Simulation summary

When the wet-chemical oxidation of the germanium–silicon bond in GeF<sub>3</sub>–SiH<sub>3</sub> (SiGe cluster model) by aqueous peracetic acid (with 3 extra water molecules treated explicitly, 1 mol L⁻¹ etchant, oxidation via a multistep mechanism) is calculated with ωB97M-V/C-PCM//B3LYP-D4 (remark: this method missed its lab check), the ΔG<sub>RC</sub> relative to isolated reactants (T = 25 °C) is 18.7 kJ/mol, the Gibbs energy of the first transition state relative to the separated reactants (Si-O forms, Ge-Si breaks and H transfer, 25 °C) is 32.3 kJ/mol, the G<sub>INT</sub> − ΣG(isolated reactants) at 25 °C for the bond-broken intermediate with the vacated site unoccupied is -49.2 kJ/mol, the Gibbs energy of the second transition state relative to the separated reactants (2 Ge-O bonds form, O-O breaks and 2 H transfers, 25 °C) is 31.0 kJ/mol and the Gibbs free energy of the product complex relative to the separated reactants at 25 °C is -452.9 kJ/mol.
We ran PBE0-D3(BJ)/SMD//B3LYP-D4 on the BF<sub>2</sub>-OSi(OH)<sub>3</sub> + OH⁻ reaction in water (B–O cleavage, borosilicate glass cluster model) (1 M etchant, 3 more waters treated explicitly, associative channel) (remark: this method missed its lab check) and found that its ΔG<sub>RC</sub> relative to isolated reactants (T = 25 °C) is -26.2 kJ/mol, its Gibbs energy of the addition intermediate at 25 °C measured from the isolated reactants is -109.9 kJ/mol and its Gibbs free energy of the product complex relative to the separated reactants at 25 °C is -108.5 kJ/mol.
When the Si–O cleavage reaction Si(OSiH<sub>3</sub>)<sub>2</sub>(CH<sub>3</sub>)–OSiH<sub>3</sub> + H2O in aqueous solution (ethylenediamine-assisted, cluster model of low-k OSG) (1 M etchant, 3 more waters treated explicitly, associative channel) is calculated with ωB97M-V/SMD//B3LYP-D4 (remark: this method missed its lab check), the ΔG<sub>RC</sub> relative to isolated reactants (T = 25 °C) is 28.2 kJ/mol, the relative Gibbs energy of TS1 (Si-O bond forming and H transfer, 25 °C, separated reactants taken as zero) is 62.8 kJ/mol, the Gibbs energy of the addition intermediate at 25 °C measured from the isolated reactants is 41.0 kJ/mol, the Gibbs energy of the Si–O cleavage transition state (TS2) at 25 °C measured from the reactants at infinite separation is 53.0 kJ/mol and the Gibbs free energy of the product complex relative to the separated reactants at 25 °C is 18.0 kJ/mol.
We ran LC-ωPBE-D3(BJ)/SMD//B3LYP-D4 on HCl-mediated Ga–O bond scission in the Ga<sub>2</sub>O<sub>3</sub> model cluster Ga(OH)F(H<sub>2</sub>O)-OGa(OH)<sub>2</sub>(H<sub>2</sub>O) in water (3 additional explicit water molecules, 1 M preassociated etchant, incoming ligand binds to the metal first) (remark: this method missed its lab check; includes the metal's uptake of water; the metal may hold too few waters; forms with a further bridge, which can be much lower, were left out) and found that its ΔG<sub>RC</sub> relative to isolated reactants (T = 25 °C) is -33.8 kJ/mol, its Gibbs free energy of the first transition state (Ga-Cl bond formation) relative to the separated reactants at 25 °C is -9.7 kJ/mol, its ΔG of the intermediate vs. separated reactants (bond intact, new ligand other than H2O on the metal, 25 °C) is -49.4 kJ/mol, its Gibbs energy of the Ga–O cleavage transition state (TS2) at 25 °C measured from the reactants at infinite separation is -5.2 kJ/mol and its Gibbs free energy of the product complex relative to the separated reactants at 25 °C is -31.9 kJ/mol.
We ran PBE0-D3(BJ)/SMD//B3LYP-D4 on the aqueous oxidation of the Ge-Sn bond of GeH2(OH)-SnH3 (a cluster model of GeSn) by H2O2 (3 further explicit waters, etchant at 1 mol/L, one-step oxidation) (remark: this method missed its lab check) and found that its ΔG<sub>RC</sub> relative to isolated reactants (T = 25 °C) is 17.1 kJ/mol, its Gibbs energy of the transition state relative to the separated reactants (Ge-O forms, Sn-O forms, Ge-Sn breaks, O-O breaks and 2 H transfers, 25 °C) is 126.4 kJ/mol and its Gibbs free energy of the product complex relative to the separated reactants at 25 °C is -334.3 kJ/mol.
When the wet chemical oxidation of the Si-Si bond of Si(SiH<sub>3</sub>)<sub>2</sub>(OH)-SiH<sub>3</sub> (Si cluster model) with aqueous H<sub>2</sub>O<sub>2</sub> (with 6 extra water molecules treated explicitly, 1 mol L⁻¹ etchant, oxidation via a multistep mechanism) is calculated with LC-ωPBE-D3(BJ)/SMD//B3LYP-D4 (remark: this method missed its lab check), the ΔG<sub>RC</sub> relative to isolated reactants (T = 25 °C) is 20.6 kJ/mol, the ΔG(separated reactants → TS1) for Si-O formation with 2 H transfers at 25 °C is 81.3 kJ/mol, the Gibbs energy of the addition intermediate at 25 °C measured from the isolated reactants is 85.8 kJ/mol, the G(TS2) − G(separated reactants) at 25 °C (TS2: Si–O formation, Si–Si and O–O cleavage, 2 H transfers) is 105.5 kJ/mol and the Gibbs free energy of the product complex relative to the separated reactants at 25 °C is -488.8 kJ/mol.
We ran PBE0-D3(BJ)/SMD//B3LYP-D4 on acid-promoted hydrolysis of the Hf–N linkage in Hf(OH)<sub>3</sub>-NHHf(OH)<sub>3</sub>, a molecular model of surface-oxidised hafnium nitride, by H<sub>3</sub>O⁺ in the aqueous phase (3 additional explicit water molecules, 1 M etchant, hydrolysis) (remark: this method missed its lab check; includes the metal's uptake of water; the metal may hold too few waters; forms with a further bridge, which can be much lower, were left out) and found that its ΔG<sub>RC</sub> relative to isolated reactants (T = 25 °C) is -156.1 kJ/mol and its Gibbs free energy of the product complex relative to the separated reactants at 25 °C is -218.4 kJ/mol.
When the aqueous oxidation of the Si-Si bond of Si(SiH3)F2-SiH3 (a cluster model of silicon) by peracetic acid with HF (3 further explicit waters, etchant at 1 mol/L, its parts already together, multistep oxidation) is calculated with ωB97M-V/SMD//B3LYP-D4 (remark: this method missed its lab check), the ΔG<sub>RC</sub> relative to isolated reactants (T = 25 °C) is 19.0 kJ/mol, the relative Gibbs energy of TS1 (Si-O bond forming and H transfer, 25 °C, separated reactants taken as zero) is 35.5 kJ/mol, the Gibbs energy of the addition intermediate at 25 °C measured from the isolated reactants is 35.0 kJ/mol, the G<sub>rel</sub> of TS2 (Si–O formation + Si–Si scission + O–O scission + H transfer, 25 °C, zero at isolated reactants) is 58.0 kJ/mol and the Gibbs free energy of the product complex relative to the separated reactants at 25 °C is -542.4 kJ/mol.
When the aqueous cleavage of the B-O bond of [B(OH)3-OSiH3]⁻ (a cluster model of borosilicate glass) by OH⁻ (3 further explicit waters, etchant at 1 mol/L, dissociative path) is calculated with r2SCAN-D4/SMD//B3LYP-D4 (remark: this method missed its lab check; continuum solvation is poor at so high a charge), the ΔG<sub>RC</sub> relative to isolated reactants (T = 25 °C) is 27.2 kJ/mol, the Gibbs energy of the first transition state relative to the separated reactants (B-O breaks, 25 °C) is 45.8 kJ/mol, the G<sub>INT</sub> − ΣG(isolated reactants) at 25 °C for the bond-broken intermediate with the vacated site unoccupied is 12.6 kJ/mol, the free energy of the second transition state (formation of the B–O bond) relative to the isolated reactants at 25 °C is 45.2 kJ/mol and the Gibbs free energy of the product complex relative to the separated reactants at 25 °C is 1.8 kJ/mol.
When the oxidation of the Si–Ge bond in the SiGe cluster model SiH(GeH<sub>3</sub>)(OH)-GeH<sub>3</sub> by H<sub>2</sub>O<sub>2</sub> in aqueous solution (with 3 extra water molecules treated explicitly, 1 mol L⁻¹ etchant, oxidation via a multistep mechanism) is calculated with ωB97M-V/C-PCM//B3LYP-D4 (remark: this method missed its lab check), the ΔG<sub>RC</sub> relative to isolated reactants (T = 25 °C) is 31.2 kJ/mol, the Gibbs free energy at 25 °C of adduct intermediate Int1 referenced to the infinitely separated reactants is 80.0 kJ/mol, the free energy of intermediate 2 (an adduct) with respect to the isolated reactants at 25 °C is 43.8 kJ/mol, the Gibbs energy of the third transition state relative to the separated reactants (Ge-O forms, Si-Ge breaks, O-O breaks and H transfer, 25 °C) is 88.1 kJ/mol and the Gibbs free energy of the product complex relative to the separated reactants at 25 °C is -430.5 kJ/mol.
We ran r2SCAN-D4/SMD//B3LYP-D4 on the aqueous cleavage of the Ti-O bond of Ti(OH)3-OTi(OH)3 (a cluster model of TiO2) by HBr (3 further explicit waters, etchant at 1 mol/L, its parts already together, a path on which the metal first binds the new group) (remark: this method missed its lab check; includes the metal's uptake of water; the metal may hold too few waters; forms with a further bridge, which can be much lower, were left out) and found that its ΔG<sub>RC</sub> relative to isolated reactants (T = 25 °C) is -22.4 kJ/mol, its relative Gibbs energy of TS1 (Ti-Br bond forming and H transfer, 25 °C, separated reactants taken as zero) is 28.6 kJ/mol, its ΔG of the intermediate vs. separated reactants (bond intact, new ligand other than H2O on the metal, 25 °C) is 16.6 kJ/mol, its Gibbs energy of the Ti–O cleavage transition state (TS2) at 25 °C measured from the reactants at infinite separation is 35.5 kJ/mol and its Gibbs free energy of the product complex relative to the separated reactants at 25 °C is 28.5 kJ/mol.
When the reaction in water of the OH⁻ anion with the silicon nitride model compound Si(NH<sub>2</sub>)<sub>2</sub>(OH)-N(SiH<sub>3</sub>)<sub>2</sub> to break the Si–N bond (1 M etchant, 3 more waters treated explicitly, associative channel) is calculated with LC-ωPBE-D3(BJ)/SMD//B3LYP-D4 (remark: this method missed its lab check), the ΔG<sub>RC</sub> relative to isolated reactants (T = 25 °C) is -5.1 kJ/mol, the Gibbs free energy of the first transition state (Si-O bond formation) relative to the separated reactants at 25 °C is 57.4 kJ/mol, the Gibbs energy of the addition intermediate at 25 °C measured from the isolated reactants is 30.4 kJ/mol, the Gibbs energy of the Si–N cleavage transition state (TS2) at 25 °C measured from the reactants at infinite separation is 56.8 kJ/mol and the Gibbs free energy of the product complex relative to the separated reactants at 25 °C is -17.8 kJ/mol.
We ran LC-ωPBE-D3(BJ)/SMD//B3LYP-D4 on the aqueous cleavage of the Si-C bond of Si(CH2SiH3)2(OH)-CH2SiH3 (a cluster model of SiC or SiCO) by F⁻ (3 further explicit waters, etchant at 1 mol/L, associative path) (remark: this method missed its lab check) and found that its ΔG<sub>RC</sub> relative to isolated reactants (T = 25 °C) is 25.3 kJ/mol, its Gibbs energy of the addition intermediate at 25 °C measured from the isolated reactants is 76.6 kJ/mol, its G<sub>rel</sub>(TS2) at 25 °C (Si–C bond rupture and H transfer, separated reactants = 0) is 167.2 kJ/mol and its Gibbs free energy of the product complex relative to the separated reactants at 25 °C is -27.2 kJ/mol.
When the aqueous cleavage of the Si-Ge bond of SiH(OH)2-GeH3 (a cluster model of SiGe) by OH⁻ (3 further explicit waters, etchant at 1 mol/L, associative path) is calculated with DLPNO-CCSD(T)/CBS//B3LYP-D4 plus ωB97M-V/SMD solvation (remark: this method missed its lab check), the ΔG<sub>RC</sub> relative to isolated reactants (T = 25 °C) is -9.9 kJ/mol, the Gibbs free energy of the first transition state (Si-O bond formation) relative to the separated reactants at 25 °C is 39.5 kJ/mol, the Gibbs free energy at 25 °C of adduct intermediate Int1 referenced to the infinitely separated reactants is 3.2 kJ/mol, the G(INT2) − G(separated reactants) at 25 °C (bond broken, new group on the center) is -46.9 kJ/mol, the relative Gibbs energy of the third transition state (hydrogen transfer, 25 °C, separated reactants = 0) is -20.5 kJ/mol and the Gibbs free energy of the product complex relative to the separated reactants at 25 °C is -109.9 kJ/mol.
When the breaking of the Ga-O bond in a cluster model of Ga<sub>2</sub>O<sub>3</sub>, Ga(OH)F(H<sub>2</sub>O)-OGa(OH)<sub>2</sub>(H<sub>2</sub>O), by aqueous H<sub>2</sub>O<sub>2</sub> along a pathway that preserves the latter's O-O bond (microsolvated by 3 extra waters, 1 mol/L etchant, metal binds the entering ligand first) is calculated with r2SCAN-D4/SMD//B3LYP-D4 (remark: this method missed its lab check; includes the metal's uptake of water; the metal may hold too few waters; forms with a further bridge, which can be much lower, were left out), the ΔG<sub>RC</sub> relative to isolated reactants (T = 25 °C) is -20.8 kJ/mol, the Gibbs free energy of the first transition state (Ga-O bond formation) relative to the separated reactants at 25 °C is 1.0 kJ/mol, the ΔG of the intermediate vs. separated reactants (bond intact, new ligand other than H2O on the metal, 25 °C) is -13.0 kJ/mol, the Gibbs energy of the Ga–O cleavage transition state (TS2) at 25 °C measured from the reactants at infinite separation is 22.5 kJ/mol and the Gibbs free energy of the product complex relative to the separated reactants at 25 °C is -4.1 kJ/mol.
We ran ωB97M-V/SMD//B3LYP-D4 on the aqueous oxidation of the Ga-As bond of GaCl2(H2O)-AsH2 (a cluster model of GaAs) by Br2 (3 further explicit waters, etchant at 1 mol/L, multistep oxidation) (remark: this method missed its lab check; includes the metal's uptake of water; the metal may hold too few waters) and found that its ΔG<sub>RC</sub> relative to isolated reactants (T = 25 °C) is 7.3 kJ/mol, its Gibbs energy of the first transition state relative to the separated reactants (As-Br forms and Br-Br breaks, 25 °C) is 9.4 kJ/mol, its Gibbs energy of the first intermediate relative to the separated reactants (with the bond whole and no new group other than water on the metal after the oxidant has split, 25 °C) is -117.1 kJ/mol, its Gibbs energy of the second transition state relative to the separated reactants (As-O forms, As-Br breaks and H transfer, 25 °C) is -9.5 kJ/mol, its Gibbs energy of the second intermediate relative to the separated reactants (with the bond whole and no new group other than water on the metal after the oxidant has split, 25 °C) is -122.3 kJ/mol and its Gibbs energy of the third intermediate relative to the separated reactants (with the bond whole and no new group other than water on the metal after the oxidant has split, 25 °C) is -126.6 kJ/mol.
When OH⁻-mediated B–O bond scission in the B<sub>2</sub>O<sub>3</sub> model cluster B(OH)<sub>2</sub>-OB(OH)<sub>2</sub> in water (1 M etchant, 3 more waters treated explicitly, associative channel) is calculated with PBE0-D3(BJ)/SMD//B3LYP-D4 (remark: this method missed its lab check), the ΔG<sub>RC</sub> relative to isolated reactants (T = 25 °C) is -16.2 kJ/mol, the relative Gibbs energy of TS1 (B-O bond forming and H transfer, 25 °C, separated reactants taken as zero) is 26.0 kJ/mol, the Gibbs energy of the addition intermediate at 25 °C measured from the isolated reactants is -21.4 kJ/mol, the Gibbs energy of the B–O cleavage transition state (TS2) at 25 °C measured from the reactants at infinite separation is 21.1 kJ/mol and the Gibbs free energy of the product complex relative to the separated reactants at 25 °C is -24.5 kJ/mol.
We ran PBE0-D3(BJ)/SMD//B3LYP-D4 on the NH<sub>3</sub>-aided attack of water that breaks the Ge–Ge bond of the Ge cluster model GeH<sub>2</sub>(GeH<sub>3</sub>)-GeH<sub>3</sub> in the aqueous phase (direct mechanism with no adduct intermediate, 3 additional explicit waters, etchant concentration 1 mol/L) (remark: this method missed its lab check) and found that its ΔG<sub>RC</sub> relative to isolated reactants (T = 25 °C) is 26.9 kJ/mol, its ΔG of the intermediate vs. separated reactants (bond broken, new group bound to the center, 25 °C) is 113.6 kJ/mol, its ΔG‡(TS2, H transfer) measured from the separated reactants at 25 °C is 133.0 kJ/mol and its Gibbs free energy of the product complex relative to the separated reactants at 25 °C is 50.2 kJ/mol.
We ran LC-ωPBE-D3(BJ)/SMD//B3LYP-D4 on HF-mediated Si–N bond scission in the SiBN model cluster Si(NH<sub>2</sub>)<sub>3</sub>-NHBH<sub>2</sub> in water (1 M etchant, 3 more waters treated explicitly, associative channel) (remark: this method missed its lab check) and found that its ΔG<sub>RC</sub> relative to isolated reactants (T = 25 °C) is -2.6 kJ/mol, its Gibbs free energy of the first transition state (Si-F bond formation) relative to the separated reactants at 25 °C is 5.3 kJ/mol, its Gibbs free energy at 25 °C of adduct intermediate Int1 referenced to the infinitely separated reactants is -47.5 kJ/mol, its Gibbs free energy of TS2 (Si–O bond formation and 2 H transfers) relative to the separated reactants at 25 °C is 24.6 kJ/mol, its free energy of intermediate 2 (an adduct) with respect to the isolated reactants at 25 °C is -58.6 kJ/mol and its Gibbs free energy of the third transition state (Si–N cleavage with 2 H transfers) relative to the separated reactants at 25 °C is 32.5 kJ/mol.
We ran ωB97M-V/SMD//B3LYP-D4 on the aqueous cleavage of the Si-Si bond of Si(OH)F2-SiH3 (a cluster model of silicon) by F⁻ (3 further explicit waters, etchant at 1 mol/L, associative path) (remark: this method missed its lab check) and found that its ΔG<sub>RC</sub> relative to isolated reactants (T = 25 °C) is 13.5 kJ/mol, its Gibbs free energy at 25 °C of adduct intermediate Int1 referenced to the infinitely separated reactants is -10.5 kJ/mol, its Gibbs energy change from the separated reactants to transition state 2 (Si–Si bond scission) at 25 °C is 61.2 kJ/mol, its G(INT2) − G(separated reactants) at 25 °C (bond broken, new group on the center) is 45.0 kJ/mol, its relative free energy of TS3 (2 H transfers, 25 °C, isolated reactants = 0) is 46.2 kJ/mol and its Gibbs free energy of the product complex relative to the separated reactants at 25 °C is -124.8 kJ/mol.
We ran ωB97M-V/SMD//B3LYP-D4 on the aqueous cleavage of the Si-Si bond of Si(OH)3-SiH3 (a cluster model of silicon) by water (2 further explicit waters, in pure water, associative path) (remark: this method missed its lab check) and found that its ΔG<sub>RC</sub> relative to isolated reactants (T = 25 °C) is 15.3 kJ/mol, its Gibbs free energy at 25 °C of adduct intermediate Int1 referenced to the infinitely separated reactants is 95.9 kJ/mol, its free energy of intermediate 2 (an adduct) with respect to the isolated reactants at 25 °C is 67.9 kJ/mol, its Gibbs energy of the third transition state relative to the separated reactants (Si-Si breaks, 25 °C) is 94.7 kJ/mol and its Gibbs free energy of the product complex relative to the separated reactants at 25 °C is -102.8 kJ/mol.
We ran ωB97M-V/C-PCM//B3LYP-D4 on HBr-mediated Ge–S bond scission in the GeS<sub>2</sub> model cluster GeH<sub>2</sub>(OH)-SGeH<sub>3</sub> in water (3 additional explicit water molecules, 1 M preassociated etchant, direct pathway without adduct formation) (remark: this method missed its lab check) and found that its ΔG<sub>RC</sub> relative to isolated reactants (T = 25 °C) is 9.1 kJ/mol, its Gibbs free energy of the transition state (Ge–Br formation, Ge–S cleavage and H transfer) relative to the separated reactants at 25 °C is 75.6 kJ/mol and its Gibbs free energy of the product complex relative to the separated reactants at 25 °C is 35.8 kJ/mol.
When the aqueous cleavage of the Ti-O bond of Ti(OH)3-OTi(OH)3 (a cluster model of TiO2) by two HF (3 further explicit waters, etchant at 1 mol/L, its parts already together, a path on which the metal first binds the new group) is calculated with ωB97M-V/C-PCM//B3LYP-D4 (remark: this method missed its lab check; includes the metal's uptake of water; the metal may hold too few waters; forms with a further bridge, which can be much lower, were left out), the ΔG<sub>RC</sub> relative to isolated reactants (T = 25 °C) is 0.1 kJ/mol, the Gibbs free energy of the first transition state (Ti-F bond formation) relative to the separated reactants at 25 °C is 15.1 kJ/mol, the ΔG for forming the first intermediate, with the bond unbroken and a new non-water ligand on the metal, from the separate reactants at 25 °C is 7.6 kJ/mol, the Gibbs energy ΔG at 25 °C of transition state 2 (2 hydrogen transfers) referenced to infinitely separated reactants is 11.0 kJ/mol, the G<sub>rel</sub> of intermediate 2 after coordination of a new non-water ligand to the metal and before bond cleavage (25 °C, reference: separated reactants) is -17.8 kJ/mol and the Gibbs free energy of the third transition state (Ti–F bond formation with 2 H transfers) relative to the separated reactants at 25 °C is -4.5 kJ/mol.
We ran ωB97M-V/SMD//B3LYP-D4 on Si-H scission by HCl (aq., Si(SiH<sub>3</sub>)<sub>3</sub>-H cluster for Si) (3 additional explicit water molecules, 1 M preassociated etchant, direct pathway without adduct formation) (remark: this method missed its lab check) and found that its ΔG<sub>RC</sub> relative to isolated reactants (T = 25 °C) is 27.2 kJ/mol, its Gibbs energy of the activated complex minus that of the isolated reactants at 25 °C (Si–Cl formation and Si–H rupture with transfer of hydrogen) is 101.6 kJ/mol and its Gibbs free energy of the product complex relative to the separated reactants at 25 °C is -13.2 kJ/mol.
When the neutral hydrolysis of the SiH(OH)-Si backbond in water on an edge of the H-capped Si10 cage model of Si(100) (direct mechanism in pure water, no adduct, 3 extra explicit H2O) is calculated with r2SCAN-D4/SMD//B3LYP-D4 (remark: this method missed its lab check), the ΔG<sub>RC</sub> relative to isolated reactants (T = 25 °C) is 7.7 kJ/mol, the Gibbs energy of the first transition state relative to the separated reactants (Si-O forms, Si-Si breaks and 2 H transfers, 25 °C) is 71.0 kJ/mol, the ΔG of the intermediate vs. separated reactants (bond broken, new group bound to the center, 25 °C) is 61.8 kJ/mol, the Gibbs energy ΔG at 25 °C of transition state 2 (2 hydrogen transfers) referenced to infinitely separated reactants is 56.8 kJ/mol and the Gibbs free energy of the product complex relative to the separated reactants at 25 °C is -60.8 kJ/mol.
When the aqueous cleavage of the Si-Si bond of SiH(OH)2-SiH3 (a cluster model of silicon) by HF (3 further explicit waters, etchant at 1 mol/L, associative path) is calculated with DLPNO-CCSD(T)/CBS//B3LYP-D4 plus ωB97M-V/SMD solvation (remark: this method missed its lab check), the ΔG<sub>RC</sub> relative to isolated reactants (T = 25 °C) is 23.7 kJ/mol, the relative Gibbs energy of TS1 (Si-F bond forming and H transfer, 25 °C, separated reactants taken as zero) is 60.7 kJ/mol, the Gibbs energy of the addition intermediate at 25 °C measured from the isolated reactants is 55.3 kJ/mol, the ΔG(TS2) vs. separated reactants (Si–Si cleavage, 3 H transfers, 25 °C) is 80.1 kJ/mol and the Gibbs free energy of the product complex relative to the separated reactants at 25 °C is -117.9 kJ/mol.
When the Si–O bond-breaking reaction of the HF<sub>2</sub>⁻ anion with the aluminum silicate cluster Si(OH)<sub>3</sub>-OAl(OH)<sub>2</sub>(H<sub>2</sub>O) in water (1 M etchant, 3 more waters treated explicitly, associative channel) is calculated with ωB97M-V/C-PCM//B3LYP-D4 (remark: this method missed its lab check; includes the metal's uptake of water; the metal may hold too few waters; forms with a further bridge, which can be much lower, were left out), the ΔG<sub>RC</sub> relative to isolated reactants (T = 25 °C) is -15.7 kJ/mol, the relative Gibbs energy of TS1 (Si-F bond forming and H transfer, 25 °C, separated reactants taken as zero) is 34.0 kJ/mol, the Gibbs free energy at 25 °C of adduct intermediate Int1 referenced to the infinitely separated reactants is 23.2 kJ/mol, the Gibbs energy ΔG at 25 °C of transition state 2 (3 hydrogen transfers) referenced to infinitely separated reactants is 33.0 kJ/mol, the free energy of intermediate 2 (an adduct) with respect to the isolated reactants at 25 °C is -6.6 kJ/mol and the free energy of the third transition state (Si-O bond breaking) with respect to the isolated reactants at 25 °C is 9.6 kJ/mol.
When HCl-mediated Si–O bond scission in the SiO<sub>2</sub> model cluster Si(OH)F<sub>2</sub>-OSiH<sub>3</sub> in water (3 additional explicit water molecules, 1 M preassociated etchant, associative pathway) is calculated with DLPNO-CCSD(T)/CBS//B3LYP-D4 plus ωB97M-V/SMD solvation (remark: this method missed its lab check), the ΔG<sub>RC</sub> relative to isolated reactants (T = 25 °C) is 19.4 kJ/mol, the Gibbs free energy of the first transition state (Si-Cl bond formation) relative to the separated reactants at 25 °C is 56.2 kJ/mol, the Gibbs energy of the addition intermediate at 25 °C measured from the isolated reactants is 54.3 kJ/mol, the Gibbs free energy ΔG at 25 °C of the second transition state, in which the Si–O bond breaks and H is transferred, referenced to infinitely separated reactants is 84.5 kJ/mol and the Gibbs free energy of the product complex relative to the separated reactants at 25 °C is 61.1 kJ/mol.
When the aqueous oxidation of the Si-Ge bond of Si(GeH3)3-GeH3 (a cluster model of SiGe) by HO2⁻ (3 further explicit waters, etchant at 1 mol/L, multistep oxidation) is calculated with r2SCAN-D4/SMD//B3LYP-D4 (remark: this method missed its lab check), the ΔG<sub>RC</sub> relative to isolated reactants (T = 25 °C) is 18.5 kJ/mol, the Gibbs free energy of the first transition state (Si-O bond formation) relative to the separated reactants at 25 °C is 41.7 kJ/mol, the Gibbs energy of the addition intermediate at 25 °C measured from the isolated reactants is 23.4 kJ/mol, the Gibbs free energy of TS2 (Ge–O bond formation, Si–Ge and O–O bond cleavage) relative to the separated reactants at 25 °C is 27.4 kJ/mol and the Gibbs free energy of the product complex relative to the separated reactants at 25 °C is -392.6 kJ/mol.
When the aqueous oxidation of the Si-Ge bond of SiH-Ge at a corner of a ten-atom cage cut from silicon and capped with H, as on a (111) face, with Si elsewhere (a cluster model of SiGe) by H2O2 (with 3 extra water molecules treated explicitly, 1 mol L⁻¹ etchant, oxidation via a multistep mechanism) is calculated with PBE0-D3(BJ)/SMD//B3LYP-D4 (remark: this method missed its lab check), the ΔG<sub>RC</sub> relative to isolated reactants (T = 25 °C) is 28.0 kJ/mol, the Gibbs energy of the addition intermediate at 25 °C measured from the isolated reactants is 95.1 kJ/mol, the ΔG(TS2) vs. separated reactants (Ge–O forming, Si–Ge and O–O breaking, H transfer, 25 °C) is 123.2 kJ/mol and the Gibbs free energy of the product complex relative to the separated reactants at 25 °C is -356.4 kJ/mol.
When the aqueous cleavage of the Si-H bond of Si(BH3⁻)(SiH3)(OH)-H (a cluster model of silicon with boron) by HF (3 further explicit waters, etchant at 1 mol/L, associative path) is calculated with ωB97M-V/C-PCM//B3LYP-D4 (remark: this method missed its lab check), the ΔG<sub>RC</sub> relative to isolated reactants (T = 25 °C) is 16.0 kJ/mol, the relative Gibbs energy of TS1 (Si-F bond forming and H transfer, 25 °C, separated reactants taken as zero) is 92.8 kJ/mol, the Gibbs energy of the addition intermediate at 25 °C measured from the isolated reactants is 89.9 kJ/mol, the Gibbs free energy of TS2 (Si–H cleavage and 3 H transfers) relative to the separated reactants at 25 °C is 122.7 kJ/mol and the Gibbs free energy of the product complex relative to the separated reactants at 25 °C is -85.3 kJ/mol.
When the aqueous oxidation of the Ge-Ge bond of Ge(SiH3)2(OH)-GeH3 (a cluster model of SiGe) by peracetic acid (oxidation in a single elementary step, 1 molar etchant, 3 more waters included explicitly) is calculated with r2SCAN-D4/SMD//B3LYP-D4 (remark: this method missed its lab check), the ΔG<sub>RC</sub> relative to isolated reactants (T = 25 °C) is 15.2 kJ/mol, the Gibbs energy of the transition state relative to the separated reactants (3 Ge-O bonds form, Ge-Ge breaks and O-O breaks, 25 °C) is 74.4 kJ/mol and the Gibbs free energy of the product complex relative to the separated reactants at 25 °C is -338.5 kJ/mol.